{"formula": "monoclinic hafnia", "sg": "P2_1/c", "case": "nitrogen interstitial paired with a titanium-on-hafnium substitution, total magnetic moment 0 μB for q = +3 and 1 μB for q = +2, metastable configuration at q = +2", "xc": "DFT (r2SCAN)", "remark": "it has rearranged away from the named sites; from an extrapolated curve; such barriers missed their lab check, and real ones can be far lower", "classical electron capture barrier at charge +3 from the configuration coordinate diagram [eV]": 0.26}